With r2SCAN, we obtain for orthorhombic Hf$_{2}$TiCrN$_{4}$ [Imma] (Imma order with 62% unlike pairs) a density of states within about 0.4 eV of the Fermi level of 0.438 states/eV per atom, a spin polarisation near the Fermi level of 6.05 %, a largest spin moment on one atom of 2.412 μB and an energy relative to the Cmmm order of 11.33 meV/atom.